a bilayer of GaSe-type In2SeTe (Se-In-In-Te from the bottom) on GaSe-type In2SeTe (Te-In-In-Se from the bottom) in AbbA CbbC stacking, sites lettered from the bottom, anions in capitals / HSE06 on r²SCAN+rVV10 geometries (remark: not checked against measurements) / calculated band gap 1.49 eV
amorphous In-Ga-Zn oxide (In:Ga:Zn = 1:1:2), O atom (bonded to 1 Ga and 2 Zn; 3.90 Å from the defect) at interstitial H (charge -1; as a hydroxyl; nearest metals Zn at 2.4 Å, Zn at 2.5 Å, Zn at 2.5 Å, Ga at 2.5 Å and Zn at 2.9 Å) / LAK on r²SCAN geometries (remark: such values missed their lab check; a learned potential made the glass; it may ionize in a larger cell; metals trap two of the electrons, and in HSE06 such forms are almost never as stable as charge +1) / quadrupole coupling C_Q of ¹⁷O 3.80 MHz
isolated slab with 8 metal-atom layers built from bulk P42/nmc Hf0.5Zr0.5O2 in the (112) orientation, 5 H2O adsorbed on each side of the slab per 37 Å² cell, Hf and Zr on alternating planes, indexed to a 3.6 × 3.6 × 5.2 Å bulk cell / r²SCAN on r²SCAN+rVV10 geometries (remark: the same calculation in r2SCAN+rVV10 missed its lab check; it may have no barrier to the lower form; only metastable) / surface energy (mean of both faces, relative to the crystal and free H2O at 0 K) -0.82 J/m2
reaction Hf(MeCp)2(NH2)* → Hf(MeCp)2* + NH2* on Hf/N-terminated HfN(100) / optB88-vdW//rev-vdW-DF2 (remark: this method puts whole depositions too far uphill) / reaction energy (each species adsorbed separately) 0.45 eV
SiF4 adsorbed on bare Ta(110), coverage 0.81 per nm², intact / rev-vdW-DF2 (remark: the same calculation in r2SCAN+rVV10 missed its lab check; at best metastable, as a reacted form is lower in r2SCAN+rVV10) / adsorption energy (negative if bound) -0.66 eV
2H-tungsten disulfide (No. 194), C-C pair (C_S–C_S), D3h-symmetric center with q = -1, 2H host with measured lattice constants / GGA-PBEsol / bond length C-C (at the defect) 1.733 Å
boron arsenide (No. 216), decohesion between adjacent (111) planes, cut between planes 2.07 Å apart, B-terminated on one side and As-terminated on the other, reconstructed in a 3.38 × 5.86 Å cell / r2SCAN meta-GGA (remark: not checked against measurements; may depend on the slab's thickness) / relaxed work of separation (both faces together, for the lowest structure found in r2SCAN) 3.47 J/m²
an extra Ag atom in fluorosilicate glass (SiOF) with 7% F, charge -1, Fermi level at mid-gap, mean over cells' lowest sites / r2SCAN meta-GGA (remark: not checked against measurements; the glass is a bond-switching model) / solution energy (against bulk Ag) 4.67 eV / solution energy (against a free Ag atom) 1.80 eV